First-principles data

[DFT (PBEsol)] Ti₃Ag [Pm3̄m]: density = 6.348 g/cm³, mean distance to the nearest neighbour = 2.854 Å, lattice constant a = 4.037 Å, mean distance from the Ag site to its 12 nearest neighbours = 2.854 Å
[DFT (PBE)] HfZrGe₂Se₈ [P2]: density = 4.775 g/cm³, mean distance to the nearest neighbour = 2.475 Å, lattice constant a = 6.607 Å, lattice constant b = 8.444 Å, lattice constant c = 6.728 Å, β of the conventional cell = 104.1 °
[DFT (PBEsol)] W₃SnC [Pm3̄m]: density = 15.43 g/cm³, mean distance to the nearest neighbour = 2.267 Å, lattice constant a = 4.187 Å, mean distance from the W site to its 2 nearest neighbours = 2.094 Å
[DFT (PBEsol)] ScInN₂ [R3̄m]: density = 6.582 g/cm³, mean distance to the nearest neighbour = 2.261 Å